First-principles data

When N on O's site next to a vacancy of O in MgO (Fm-3m) (charge 0, spin 1/2, about C2v symmetry, nucleus: O with 6 Mg at 2.08 to 2.14 Å, 2.08 Å from the atom with the most spin, mean of 2 alike) is calculated with r²SCAN on HSE06 geometries (remark: in a test radical the isotropic part was over 25% off the all-electron value), the isotropic ¹⁷O hyperfine coupling a is -15.4 MHz and the axial ¹⁷O hyperfine coupling b (A∥ = a + 2b) is -3.12 MHz.
When Mn on Ti's site in anatase TiO2 (I41/amd) (charge +1, spin 2, about Cs symmetry, nucleus: O with 3 Ti at 1.92 to 2.00 Å, 4.27 Å from the atom with the most spin, mean of 2 alike) is calculated with PBEsol on HSE06 geometries (remark: a lower, rearranged state exists; a state with opposed spins is lower; the ground state is unsure; not a gapped ground state in this method), the isotropic ¹⁷O hyperfine coupling a is -1.56 MHz, the axial ¹⁷O hyperfine coupling b (A∥ = a + 2b) is -2.37 MHz, the quadrupole coupling eQVzz/h of ¹⁷O is -0.99 MHz and the net spin on the atom (in its Voronoi cell) is 0.058 electrons.
We ran DD-PBE0 on HSE06 geometries on a complex of calcium at the hafnium position and sulfur at the oxygen position in baddeleyite-type hafnium oxide (charge +1, spin 1/2, on the O site with 3 Hf at a mean 2.08 Å, about C1 symmetry, nucleus: O with 1 S at 2.09 Å and 3 Hf at 2.15 to 2.20 Å, 2.09 Å from the atom with the most spin) (remark: this charge is never the stable one) and found that its isotropic ¹⁷O hyperfine coupling a is -54.7 MHz, its axial ¹⁷O hyperfine coupling b (A∥ = a + 2b) is -39.2 MHz, its quadrupole coupling eQVzz/h of ¹⁷O is -4.41 MHz and its net spin on the atom (in its Voronoi cell) is 0.235 electrons.
We ran HSE06 on a complex of silver at the zinc position and aluminum at the zinc position in zincite (zinc oxide) (charge +1, spin 1/2, about C1 symmetry, nucleus: O with 3 Zn at 1.97 to 1.99 Å and 1 Ag at 2.12 Å, 2.12 Å from the atom with the most spin) and found that its isotropic ¹⁷O hyperfine coupling a is -50.5 MHz, its axial ¹⁷O hyperfine coupling b (A∥ = a + 2b) is -44.4 MHz, its quadrupole coupling eQVzz/h of ¹⁷O is -4.78 MHz, its field-gradient asymmetry η is 0.05, its net spin on the atom (in its Voronoi cell) is 0.268 electrons and its net s spin on the atom (in its PAW sphere) is 0.008 electrons.
When rhenium at the aluminum position in α-alumina (charge +2, spin 1, about C1 symmetry, nucleus: O with 3 Al at 1.88 to 2.05 Å and 1 Re at 1.95 Å, 1.95 Å from the atom with the most spin) is calculated with r²SCAN on HSE06 geometries (remark: in a test radical the isotropic part was over 25% off the all-electron value), the isotropic ¹⁷O hyperfine coupling a is -8.79 MHz and the axial ¹⁷O hyperfine coupling b (A∥ = a + 2b) is 4.84 MHz.
We ran r²SCAN on HSE06 geometries on a complex of silicon at the hafnium position and a vacant oxygen site in HfZrO₄ (HZO) (Pc) (polar orthorhombic phase, Hf and Zr in alternate (001) planes, charge +1, spin 1/2, on the O site with 2 Hf and 2 Zr at a mean 2.19 Å, about C1 symmetry, nucleus: O with 2 Zr at 2.03 to 2.18 Å and 1 Hf at 2.09 Å, 3.5 Å from the atom with the most spin) (remark: this charge is never the stable one; in a test radical the isotropic part was over 25% off the all-electron value) and found that its isotropic ¹⁷O hyperfine coupling a is -7.00 MHz and its axial ¹⁷O hyperfine coupling b (A∥ = a + 2b) is -2.87 MHz.
We ran HSE06 on a complex of iron at the gallium position and zinc at the gallium position in monoclinic gallium oxide (charge +1, spin 3/2, on the Ga site with 4 O at a mean 1.84 Å and the Ga site with 6 O at a mean 2.00 Å, about C1 symmetry, nucleus: O with 1 Fe at 1.90 Å and 3 Ga at 1.92 to 2.17 Å, 1.9 Å from the atom with the most spin) (remark: the ground state is unsure) and found that its isotropic ¹⁷O hyperfine coupling a is -2.15 MHz, its axial ¹⁷O hyperfine coupling b (A∥ = a + 2b) is 5.01 MHz, its quadrupole coupling eQVzz/h of ¹⁷O is -5.46 MHz, its field-gradient asymmetry η is 0.67, its net spin on the atom (in its Voronoi cell) is -0.073 electrons and its net p spin on the atom (in its PAW sphere) is -0.068 electrons.
When Bi on Zr's site in monoclinic ZrO2 (P21/c) (charge 0, spin 1/2, about C1 symmetry, nucleus: O with 2 Zr at 2.05 to 2.14 Å and 1 Bi at 2.13 Å, 2.13 Å from the atom with the most spin) is calculated with HSE06 (remark: this charge is never the stable one), the isotropic ¹⁷O hyperfine coupling a is -46.8 MHz, the axial ¹⁷O hyperfine coupling b (A∥ = a + 2b) is -18.4 MHz, the quadrupole coupling eQVzz/h of ¹⁷O is -4.19 MHz, the field-gradient asymmetry η is 0.29, the net spin on the atom (in its Voronoi cell) is 0.108 electrons and the net s spin on the atom (in its PAW sphere) is 0.006 electrons.